Within PBEsol, a hexagonal Y$_{3}$PtZn$_{3}$Si$_{2}$(10$\bar{1}$0) slab (P$\bar{6}$2m) (5.9 Å slab) is found to have a work function of 3.17 eV.

a rhombohedral Ru$_{2}$CoNi$_{2}$Al$_{3}$(11$\bar{2}$0) slab (R3m) (10.2 Å slab) was studied in r2SCAN, where its work function equals 4.85 eV.

A (0001)-oriented film of Co$_{3}$Zn$_{2}$Ge$_{2}$ (film thickness ~13 Å, plane indexed on the ordered lattice, Hg replacing the outermost Zn atoms) was studied in PBEsol, where its work function equals 4.52 eV.

a rhombohedral Ti$_{3}$CrN$_{4}$(11$\bar{2}$0) slab (R$\bar{3}$m) (7.4 Å slab) was studied in r2SCAN (remark: doubtful), where its work function equals 3.58 eV.

an orthorhombic Co$_{6}$Ga$_{5}$Al(010) slab (Cmmm) (18.1 Å slab) was studied in r2SCAN, where its work function equals 4.92 eV.

a hexagonal YIrBi(10$\bar{1}$0) slab (P$\bar{6}$2m) (13.1 Å slab) was studied in r²SCAN+SOC, where its work function equals 3.23 eV.

Within PBEsol, the (110) surface of MoPtPd (Imm2) (11.2 Å film) is found to have a work function of 5.22 eV.

Within LDA, the (010) surface of GaAl2As2Sb (Imm2) (6.2 Å film) is found to have a work function of 4.94 eV.